Si(100)-2×1 slab with one OH on every dimer atom on one side of the row and one H on every dimer atom on the other, reaction O-H* + SiH2Cl2 → O-SiH2Cl* + HCl (first ligand exchange), 1.18 nm² supercell by HSE06-D3(BJ)//r2SCAN+rVV10 (remark: its k-points omit Γ, so the gap may be too wide) -> computed band gap of the thin slab before the reaction step (surface states included) 1.99 eV, top of the slab's occupied states referenced to vacuum before the step -5.25 eV, E_LUMO of the slab vs. vacuum (before the step) -3.26 eV, computed band gap E_g of the thin slab with surface states at the transition-state geometry 2.00 eV, computed gap between the highest occupied and lowest unoccupied levels of the reacted thin slab (surface states included, any gaseous product removed) 1.99 eV, ε_HOMO of the product slab relative to the vacuum level after removal of any volatile product -5.30 eV